Computed values

Formula; Symmetry; Case; Theory; Remark; Result
diamond cubic silicon; -; Ge_Si–Co_i, charge +1, spin 1, about C2v symmetry, nucleus: Co with 9 Si at 2.42 to 2.75 Å and 1 Ge at 2.77 Å, part of the defect and with the most spin; hybrid DFT (HSE06); "transition-metal guests' couplings missed their lab check; the orbital term is left out, and may be large"; "⁵⁹Co principal hyperfine coupling constant (smallest in magnitude) -122 MHz; intermediate-magnitude principal value of the ⁵⁹Co hyperfine tensor -123 MHz; largest-magnitude principal value of the ⁵⁹Co hyperfine tensor -125 MHz; core spin-polarization correction to the ⁵⁹Co isotropic hyperfine parameter a_iso -229 MHz"
amorphous InGaZnO_x (In/Ga/Zn molar ratio 1/1/4); -; O atom (bonded to 1 In, 1 Ga and 1 Zn at 1.82 to 2.19 Å), defect-free, quenched sample 2; r2SCAN with semicore states; "such values missed their lab check; a learned potential made the glass; the sign means little, as η is near 1"; ¹⁷O QCC (C_Q) -4.78 MHz
Ga-Zn-O in the amorphous phase (Ga:Zn at. ratio 2:1); -; "Zn atom (bonded to 4 O; 3.06 Å from the defect) (the higher in coupling of 2 such) at an O vacancy holding one H (charge -1; as H on metal; the missing O was bonded to 2 Ga and 1 Zn; nearest metals Ga at 1.4 Å, Zn at 1.5 Å, Ga at 2.1 Å, Zn at 3.1 Å and Ga at 3.3 Å)"; LAK on r2SCAN geometries; "such values missed their lab check; a learned potential made the glass; metals trap two of the electrons, and in HSE06 such forms are almost never as stable as charge +1; the sign means little, as η is near 1"; QCC C_Q for Zn-67 26.0 MHz
scission of surface-bound CH2CH into surface-bound CH2 and CH on Cu(111); -; -; RPBE//rev-vdW-DF2; not checked against measurements; reaction energy for separately adsorbed reactants and products 1.53 eV
bcc molybdenum; -; Zr_Mo–V_Mo, in the lowest form on its migration path; DFT-PBEsol; this method missed its lab check; "lowest eigenvalue of the elastic dipole tensor (positive for lattice expansion) -4.9 eV; P_2, elastic dipole tensor eigenvalue with P_1 ≤ P_2 ≤ P_3 (positive for expansion) -0.4 eV; largest principal value of the elastic dipole tensor (positive for lattice expansion) -0.4 eV"
amorphous In-Ga-Zn oxide (In:Ga:Zn = 2:1:2); -; In atom (bonded to 6 O at 2.11 to 2.35 Å), defect-free, quenched sample 4; LAK on r2SCAN geometries; "such values missed their lab check, which had only other elements; a learned potential made the glass; the sign means little, as η is near 1"; ¹¹⁵In nuclear quadrupole coupling constant (C_Q) 73 MHz
CHNH2(ads) → CHNH(ads) + H(ads) on Si-terminated IrSi(011) (axes b < a < c); -; -; harmonic transition-state theory on rev-vdW-DF2; this method missed its lab check on barriers; "log10(k_f/s⁻¹) at 200 °C 6.1; log10(k_f/s⁻¹) at 300 °C 7.3; log10(k_f/s⁻¹) at 400 °C 8.2; common logarithm of the rate constant of the back reaction in s⁻¹ per site, at 300 °C and unit coverages 2.6"
amorphous InGaZnO_x (In/Ga/Zn molar ratio 1/1/2); -; "Zn atom (bonded to 4 O; 3.07 Å from the defect) at an O vacancy holding two H (charge 0; as two H on metals; the missing O was bonded to 2 In and 2 Zn; nearest metals Zn at 2.1 Å, Zn at 2.2 Å, In at 2.2 Å, In at 2.5 Å and Zn at 3.5 Å)"; DFT (r2SCAN); "not checked against measurements; a learned potential made the glass; with the core hole its sign may differ"; "initial-state contribution to the Zn 1s binding energy shift from the average over Zn atoms in the defect-free film 0.00 eV; Zn 1s binding energy shift without final-state effects, relative to the same atom in the absence of the defect 0.07 eV"
β-silicon nitride; P63/m, No. 176; Au_i; r2SCAN with HSE06 band edges; "a lower state may be missing; a charge may not be stable; such peaks were too low in GaN"; emission peak energy for radiative hole capture in charge state 0 2.27 eV
polar o-phase (Pca21) ZrO2 (001) film with 6 layers of metal ions and vacuum on both sides; -; polar axis c, with 2 × (O replaced by 2 F) on each face per 27 Å² cell, faces named by its polarization as cut; HSE06 on r2SCAN+rVV10 geometries; "not checked against measurements; the film left that phase as it relaxed, and what it became depends on the search"; "excess energy normalised to surface area, averaged over both sides, taking the crystal and free HF and H2O at 0 K as zero -1.547 J/m^2; excess energy over the bulk monoclinic (P21/c) polymorph and free HF and H2O molecules at 0 K -366.8 meV per cation; vacuum level offset ΔE_vac (positive polar face minus negative polar face) 0.00 eV"
an isolated pair of neutral Cu and W atoms; -; lowest electronic state found, head-on collision, by centre-of-mass energy; scalar-relativistic Hartree-Fock; "not checked against measurements; lacks spin-orbit coupling, which matters here"; "closest-approach distance at 1 eV 2.196 Å; closest-approach distance at 3 eV 1.955 Å; closest-approach distance at 10 eV 1.646 Å; closest-approach distance at 30 eV 1.358 Å; closest-approach distance at 100 eV 1.084 Å"
bare Ru(0001) surface; -; "reaction Ru(tmm)(CO)3 → Ru(tmm)(CO)2* + CO* (Ru(tmm)(CO)3 = tricarbonyl(trimethylenemethane)ruthenium) at a full inhibitor layer of trichloro(propyl)silane (bound by Si(nPr)Cl3 → SiC3H7Cl* + 2 Cl*; 1.3 per nm²), 1.57 nm² cell"; optB88-vdW//r2SCAN+rVV10; "not checked against measurements; a higher saddle may lie on the way; the inhibitors move aside, over an unknown barrier"; "E_TS relative to the separated reactants -2.68 eV; ΔE_TS, inhibited minus uninhibited surface, each at its best site 0.47 eV"
aqueous-phase reaction between CH3C(O)OOH and GeH(GeH3)3 forming CH3COOH and Ge(OH)(GeH3)3; -; undissociated molecules at 1 mol/L in pure water, no explicit solvent; ωB97M-V/SMD//B3LYP-D4; checked against only a few measurements; "reaction Gibbs energy Δ_rG at 25 °C -351.7 kJ mol⁻¹; change in electronic energy on reaction -358.1 kJ mol⁻¹"
amorphous InGaZnO_x (In/Ga/Zn molar ratio 4/2/3); -; "In atom (bonded to 5 O; 3.17 Å from the defect) at interstitial H (charge +1; as a hydroxyl; nearest metals Zn at 2.3 Å, Zn at 2.4 Å, Zn at 2.8 Å, In at 2.9 Å and Zn at 2.9 Å)"; DFT (r2SCAN); "such values missed their lab check, which had only other elements; a learned potential made the glass"; "¹¹⁵In nuclear quadrupole coupling constant (C_Q) 234 MHz; asymmetry parameter of the nuclear quadrupole interaction 0.82"
polar o-phase (Pca21) HfO2 (011) film with 8 layers of metal ions and vacuum on both sides; -; polar axis c, at +1.5% biaxial strain, with 1 × (OH⁻ added on the positive face and H⁺ added on the negative face) per 38 Å² cell; one-shot HSE06 on r2SCAN+rVV10 orbitals and geometries; "not checked against measurements; sensitive to the arrangement of H; the k-mesh can miss a band edge"; "χ (bulk CBM, P⁺ surface) 2.11 eV; electron affinity from the bulk CBM at the negative polar surface 0.54 eV"
amorphous InGaZnO_x (In/Ga/Zn molar ratio 2/3/1); -; "O atom (neighbours Ga at 1.85 Å (which has 5 O), Zn at 2.11 Å (4 O), In at 2.14 Å (4 O), Zn at 2.16 Å (4 O); 3.32 Å from the defect) at an O vacancy (charge +1; the missing O was bonded to 1 In, 1 Ga and 1 Zn; nearest metals In at 1.9 Å, Zn at 2.3 Å, Ga at 2.6 Å, In at 3.0 Å and In at 3.2 Å)"; DFT (r2SCAN); "a learned potential made the glass; this form is never the stable one in HSE06"; "s-orbital spin population in the atom's PAW sphere 0.004 electrons; p spin population ρ_p inside the atom's PAW sphere 0.046 electrons"